formula	symmetry	case	functional	result
Y2GeP	No. 63	(010) facet	the study of adsorption in HSE06+D4 (starting from r2SCAN's structures)	O adsorption energy (HSE06+D4) -1.73 eV; S adsorption energy (HSE06+D4) -2.36 eV; HSE06+D4 adsorption energy difference (O minus S) 0.63 eV
PbSn4Te5	I4/mmm	(001) surface	the study of adsorption in HSE06+D4 (starting from r2SCAN+rVV10's structures)	O adsorption energy (HSE06+D4) 1.90 eV; S adsorption energy (HSE06+D4) 0.67 eV; HSE06+D4 adsorption energy difference (O minus S) 1.23 eV
Zr2InN	No. 194	(0001) facet	the study of adsorption in HSE06+D4 (starting from r2SCAN's structures)	O adsorption energy (HSE06+D4) -3.441 eV
V3C	No. 63	(010) facet	the study of adsorption in HSE06+D4 (starting from r2SCAN's structures)	O adsorption energy (HSE06+D4) -3.38 eV
Cu2TiSe3	C2/m	(20-1) surface	the study of adsorption in HSE06+D4 (starting from r2SCAN+rVV10's structures)	O adsorption energy (HSE06+D4) 1.03 eV; S adsorption energy (HSE06+D4) 0.71 eV; HSE06+D4 adsorption energy difference (O minus S) 0.317 eV
ZrVSi	No. 129	(001) facet	the study of adsorption in HSE06+D4 (starting from r2SCAN's structures)	O adsorption energy (HSE06+D4) -1.79 eV
Sc2RhIn	P4/mmm	(001) surface	the study of adsorption in HSE06+D4 (starting from r2SCAN's structures)	O adsorption energy (HSE06+D4) -2.91 eV
Ag3AsSe4	No. 31	(010) facet	the study of adsorption in HSE06+D4 (starting from r2SCAN+rVV10's structures)	O adsorption energy (HSE06+D4) 2.53 eV; S adsorption energy (HSE06+D4) 0.84 eV; HSE06+D4 adsorption energy difference (O minus S) 1.688 eV
MgZr4N5	No. 87	(001) facet	the study of adsorption in HSE06+D4 (starting from r2SCAN's structures)	O adsorption energy (HSE06+D4) -0.35 eV
W3CoB3	No. 63	(130) facet	the study of adsorption in HSE06+D4 (starting from r2SCAN's structures)	O adsorption energy (HSE06+D4) -1.64 eV
CaB4	Pnma	(210) surface	the study of adsorption in HSE06+D4 (starting from r2SCAN's structures)	O adsorption energy (HSE06+D4) -2.42 eV; S adsorption energy (HSE06+D4) -2.27 eV; HSE06+D4 adsorption energy difference (O minus S) -0.151 eV
Zr5Si3N	P63/mcm	(11-22) surface	the study of adsorption in HSE06+D4 (starting from r2SCAN's structures)	O adsorption energy (HSE06+D4) -2.74 eV